rhombohedral GaSbTe3 in R3m was studied in PBE+D3(BJ), where its formation energy from the elements equals -0.15 eV/atom.
monoclinic Ga2AlAsN2 in Pm was studied in r²SCAN+rVV10 (remark: doubtful: it includes the strain energy of another functional's geometry), where its formation energy from the elements equals -0.53 eV/atom.